Simulation summary

## GaTi₃N (No. 63)
r²SCAN results
density: 5.57 g/cm³
energy above competing phases: -63 meV/atom
cohesive energy: 5.50 eV/atom
states at Fermi level: 0.56 per eV per atom

## TlZn₄Tb₅ (No. 123)
r²SCAN results
density: 8.93 g/cm³
energy above competing phases: 12 meV/atom
states at Fermi level: 0.81 per eV per atom

## WZrO₄ (No. 141)
r2SCAN+U results
density: 8.87 g/cm³
energy above competing phases: 42 meV/atom

## W₅Li₇O₁₆ (No. 2)
r2SCAN+U results
density: 6.61 g/cm³
energy above competing phases: 90 meV/atom

## MoBe₁₅O₁₆ (No. 217), nonmagnetic calculation
r²SCAN results
density: 3.46 g/cm³
cohesive energy: 6.02 eV/atom

## W₇TiZn₁₆O₃₂ (No. 5)
r2SCAN+U results
density: 6.54 g/cm³
energy above competing phases: 165 meV/atom
states at Fermi level: 0.19 per eV per atom

## PbO₂ (No. 62)
r²SCAN results
density: 9.93 g/cm³
energy above competing phases: 65 meV/atom
cohesive energy: 3.73 eV/atom
states at Fermi level: 0.02 per eV per atom
lab value: PbO2 (P42/mnm): cohesive energy = 970.7 kJ/mol, or 3.354 eV per atom (298.15 K, atomisation enthalpy at 298 K); PbO2 (plattnerite, P42/mnm): density = 9.63 g/cm³ (calculated from X-ray cell)

## trigonal kalsilite (AlKSiO₄)
r2SCAN+rVV10 results
density: 2.65 g/cm³
energy above competing phases: -52 meV/atom
cohesive energy: 6.04 eV/atom
lab value: AlKSiO4 (kalsilite, P63): density = 2.61 g/cm³

## BaNi3As2 (C2/m)
r²SCAN results
density: 7.13 g/cm³
energy above competing phases: 53 meV/atom
cohesive energy: 4.19 eV/atom
states at Fermi level: 0.79 per eV per atom

## NbSc₃₅Sb₁₈P₁₈ (No. 156)
r²SCAN results
density: 4.66 g/cm³
energy above competing phases: 33 meV/atom
cohesive energy: 4.89 eV/atom
states at Fermi level: 0.29 per eV per atom

## ZrK₂Te₃ (No. 14)
r2SCAN+rVV10 results
density: 4.28 g/cm³
energy above competing phases: 10 meV/atom
cohesive energy: 3.75 eV/atom

## CuCa₁₆Si₇O₃₂ (No. 1)
r²SCAN results
density: 3.39 g/cm³
energy above competing phases: 44 meV/atom
cohesive energy: 6.01 eV/atom

## inverse spinel Al₂NiO₄ (No. 74)
r2SCAN+U+rVV10 results
density: 4.53 g/cm³
energy above competing phases: 20 meV/atom
lab value: Al2NiO4 (spinel, Fd-3m): density = 4.45 g/cm³

## W₃₁Ba (No. 225)
GGA-PBEsol results
density: 19.01 g/cm³
energy above competing phases: 205 meV/atom
states at Fermi level: 0.41 per eV per atom

## SnBi₂S₄ (No. 166)
r²SCAN results
density: 5.94 g/cm³
energy above competing phases: 45 meV/atom
cohesive energy: 3.21 eV/atom

## ZnTa₂B (No. 194)
r²SCAN results
density: 12.15 g/cm³
cohesive energy: 6.19 eV/atom
states at Fermi level: 0.628 per eV per atom

## MoNb₂Hf (No. 71)
r²SCAN results
density: 10.48 g/cm³
energy above competing phases: 15 meV/atom
states at Fermi level: 1.01 per eV per atom

## Au₂BaSiSe₄ (No. 23)
r2SCAN+rVV10 results
density: 6.73 g/cm³
energy above competing phases: 22 meV/atom
cohesive energy: 4.01 eV/atom

## ThFe2Ge2 (I4/mmm)
r²SCAN results
density: 9.21 g/cm³
energy above competing phases: -7 meV/atom
cohesive energy: 5.03 eV/atom
states at Fermi level: 0.36 per eV per atom

## CuRu₆₃ (No. 42)
r²SCAN results
density: 12.38 g/cm³
energy above competing phases: 16 meV/atom
cohesive energy: 6.24 eV/atom
states at Fermi level: 0.79 per eV per atom

## Pr₂CaTe₄ (No. 122)
r2SCAN+rVV10 results
density: 6.27 g/cm³

## Ti3NiZn2 (P4mm)
r2SCAN+rVV10 results
density: 6.35 g/cm³
energy above competing phases: 43 meV/atom
cohesive energy: 4.10 eV/atom
states at Fermi level: 0.53 per eV per atom

## fluorite CdF₂
r2SCAN+rVV10 results
density: 6.47 g/cm³
cohesive energy: 3.56 eV/atom
lab value: density = 6.39 g/cm³, cohesive energy = 3.32 eV per atom (heats of formation)

## Li2CuO2 (Immm)
r2SCAN+U results
density: 3.74 g/cm³
energy above competing phases: -48 meV/atom
lab value: density = 3.68 g/cm³ (single crystal, X-ray diffraction)

## rosiaite (PbSb₂O₆)
r²SCAN results
density: 6.83 g/cm³
energy above competing phases: -84 meV/atom
cohesive energy: 4.29 eV/atom

## Ga₂₃Zn₂₄AsO₂₄N₂₄ (No. 8)
r²SCAN results
density: 5.85 g/cm³
energy above competing phases: 90 meV/atom
cohesive energy: 4.04 eV/atom

## Na3BiO4 (P2/c)
r²SCAN results
density: 5.51 g/cm³
energy above competing phases: -73 meV/atom
cohesive energy: 3.63 eV/atom

## double perovskite TaInBa₂O₆
r²SCAN results
density: 7.72 g/cm³
energy above competing phases: -71 meV/atom
cohesive energy: 6.11 eV/atom

## Hf₃Lu₄O₁₂ (No. 2)
r²SCAN results
density: 9.88 g/cm³
energy above competing phases: -20 meV/atom
cohesive energy: 7.56 eV/atom

## CuMg₃Sc₄ (No. 229)
r²SCAN results
density: 3.07 g/cm³
energy above competing phases: 74 meV/atom
cohesive energy: 3.17 eV/atom
states at Fermi level: 0.56 per eV per atom

## Sr2ZnN2 (I4/mmm)
r²SCAN results
density: 4.70 g/cm³
energy above competing phases: -146 meV/atom
cohesive energy: 3.65 eV/atom

## Rh₃Co₂ (No. 166)
r²SCAN results
density: 11.02 g/cm³
energy above competing phases: 60 meV/atom
cohesive energy: 5.12 eV/atom
states at Fermi level: 0.95 per eV per atom